{"compound": "rutile germanium dioxide", "space_group": "P42/mnm", "system": "N_O–N_O complex, ground-state structure at each charge state q", "method": "r²SCAN", "remark": "not checked against measurements", "relaxation volume in charge state 0 [Å3]": 4.2}